DFT results

According to DFT-r2SCAN, N on O's site next to N on O's site in monoclinic HfO2 (P21/c) (on the O site with 3 Hf neighbours at a mean 2.08 Å and the O site with 3 Hf neighbours at a mean 2.08 Å, net spin 2 μB at charge +2 and 1 μB at charge +1) (remark: the spin is unsure; such values missed their lab check) has a relaxation energy (charge +2, from the geometry of charge +1) of 1.17 eV, a Huang Rhys factor (charge +2, from the geometry of charge +1) of 29, an effective phonon energy (charge +2, along the +2/+1 configuration coordinate) of 34 meV, a relaxation energy (charge +1, from the geometry of charge +2) of 1.15 eV, a Huang Rhys factor (charge +1, from the geometry of charge +2) of 29 and an effective phonon energy (charge +1, along the +2/+1 configuration coordinate) of 34 meV.
At the DD-r²SCAN level, Cl on C's site next to interstitial F in 4H-SiC (P63mc) (on the quasi-cubic site of C, net spin 0 μB at charge +2 and 1 μB at charge +1) (remark: such values missed their lab check) shows a relaxation energy (charge +2, from the geometry of charge +1) of 0.74 eV, a Huang Rhys factor (charge +2, from the geometry of charge +1) of 14, an effective phonon energy (charge +2, along the +2/+1 configuration coordinate) of 48 meV, a relaxation energy (charge +1, from the geometry of charge +2) of 0.46 eV, a Huang Rhys factor (charge +1, from the geometry of charge +2) of 9.5 and an effective phonon energy (charge +1, along the +2/+1 configuration coordinate) of 42 meV.
According to DFT-HSE06, a F_i-Pt_Si pair in Si-I (total magnetization (μB): 1 for q = 0, 0 for q = -1, metastable minimum for q = 0) (remark: such values missed their lab check) has a relaxation energy (charge 0, from the geometry of charge -1) of 0.13 eV, a Huang Rhys factor (charge 0, from the geometry of charge -1) of 7.9, an effective phonon energy (charge 0, along the 0/-1 configuration coordinate) of 16 meV, a relaxation energy (charge -1, from the geometry of charge 0) of 0.15 eV, a Huang Rhys factor (charge -1, from the geometry of charge 0) of 8.6 and an effective phonon energy (charge -1, along the 0/-1 configuration coordinate) of 17 meV.
According to DFT-HSE06, a V_N-Be_Ga pair in wurtzite GaN (total magnetic moment 1 μB for q = +1 and 0 μB for q = 0) (remark: one charge is never the lowest (negative U); such values missed their lab check) has a relaxation energy (charge +1, from the geometry of charge 0) of 0.88 eV, a Huang Rhys factor (charge +1, from the geometry of charge 0) of 36, an effective phonon energy (charge +1, along the +1/0 configuration coordinate) of 22 meV, a relaxation energy (charge 0, from the geometry of charge +1) of 0.99 eV, a Huang Rhys factor (charge 0, from the geometry of charge +1) of 36 and an effective phonon energy (charge 0, along the +1/0 configuration coordinate) of 25 meV.
At the DFT-HSE06 level, a Cu_i-C_O pair in α-quartz SiO2 (total magnetization (μB): 1 for q = -2, 0 for q = -3, metastable minimum for q = -3) (remark: one charge is never the lowest (negative U); an unsure charge correction; such values missed their lab check) shows a relaxation energy (charge -2, from the geometry of charge -3) of 1.56 eV, a Huang Rhys factor (charge -2, from the geometry of charge -3) of 70, an effective phonon energy (charge -2, along the -2/-3 configuration coordinate) of 18 meV, a relaxation energy (charge -3, from the geometry of charge -2) of 1.83 eV, a Huang Rhys factor (charge -3, from the geometry of charge -2) of 66 and an effective phonon energy (charge -3, along the -2/-3 configuration coordinate) of 24 meV.
At the DFT-HSE06 level, Mg on Al's site next to interstitial H in alpha-Al2O3 (R-3c) (net spin 0 μB at charge 0 and 1 μB at charge -1, in a metastable form at charge 0) (remark: one charge is never the lowest (negative U); such values missed their lab check) shows a relaxation energy (charge 0, from the geometry of charge -1) of 4.20 eV.
According to HISS, a N_i center in w-AlN (total magnetic moment 1 μB for q = -2 and 0 μB for q = -3) (remark: one charge is never the lowest (negative U); such values missed their lab check) has a relaxation energy (charge -2, from the geometry of charge -3) of 1.54 eV, a Huang Rhys factor (charge -2, from the geometry of charge -3) of 28, an effective phonon energy (charge -2, along the -2/-3 configuration coordinate) of 52 meV, a relaxation energy (charge -3, from the geometry of charge -2) of 1.97 eV, a Huang Rhys factor (charge -3, from the geometry of charge -2) of 30 and an effective phonon energy (charge -3, along the -2/-3 configuration coordinate) of 64 meV.
According to DD-r²SCAN, a P_O center in monoclinic Ga2O3 (O site with 4 Ga ligands, mean bond length 2.01 Å, net spin moment 0 μB when the charge is +5 and 1 μB when it is +4) (remark: it has rearranged away from the named sites; the same atoms are lower as another defect; one charge is never the lowest (negative U); an unsure charge correction; such values missed their lab check) has a relaxation energy (charge +5, from the geometry of charge +4) of 2.45 eV, a Huang Rhys factor (charge +5, from the geometry of charge +4) of 39, an effective phonon energy (charge +5, along the +5/+4 configuration coordinate) of 61 meV and an effective phonon energy (charge +4, along the +5/+4 configuration coordinate) of 37 meV.
According to DFT-r2SCAN, Hf on Si's site next to a vacancy of N in β-Si3N4 (P63/m) (on the N site with 3 Si neighbours at a mean 1.73 Å, net spin 0 μB at charge +1 and 1 μB at charge 0) (remark: such values missed their lab check) has a relaxation energy (charge +1, from the geometry of charge 0) of 0.77 eV, a Huang Rhys factor (charge +1, from the geometry of charge 0) of 18, an effective phonon energy (charge +1, along the +1/0 configuration coordinate) of 33 meV, a relaxation energy (charge 0, from the geometry of charge +1) of 0.82 eV, a Huang Rhys factor (charge 0, from the geometry of charge +1) of 19 and an effective phonon energy (charge 0, along the +1/0 configuration coordinate) of 36 meV.
According to DFT-r2SCAN, a Mg_Ge center in alpha-quartz GeO2 (magnetic moment 4 μB in charge state +2 and 3 μB in charge state +1, metastable configuration in charge states +2 and +1) (remark: the same atoms are lower as another defect; one charge would lose its carrier to a band; from an extrapolated curve; such values missed their lab check) has a relaxation energy (charge +2, from the geometry of charge +1) of 0.56 eV and a Huang Rhys factor (charge +2, from the geometry of charge +1) of 18.
At the HISS level, a V_O-Sc_Hf pair in ordered Hf0.5Zr0.5O2 (No. 7) (O site, CN = 2 Hf + 1 Zr, ⟨d⟩ = 2.11 Å, M = 1 μB (q = +2) and 0 μB (q = +1)) (remark: such values missed their lab check) shows a relaxation energy (charge +2, from the geometry of charge +1) of 1.39 eV, a Huang Rhys factor (charge +2, from the geometry of charge +1) of 36, an effective phonon energy (charge +2, along the +2/+1 configuration coordinate) of 34 meV, a relaxation energy (charge +1, from the geometry of charge +2) of 1.48 eV, a Huang Rhys factor (charge +1, from the geometry of charge +2) of 36 and an effective phonon energy (charge +1, along the +2/+1 configuration coordinate) of 37 meV.
According to DFT-r2SCAN, a Pt_Ti center in rutile TiO2 (total magnetic moment 1 μB for q = +1 and 0 μB for q = 0) (remark: depends on the cell's size; from an extrapolated curve; such values missed their lab check) has a relaxation energy (charge +1, from the geometry of charge 0) of 0.51 eV and a Huang Rhys factor (charge +1, from the geometry of charge 0) of 12.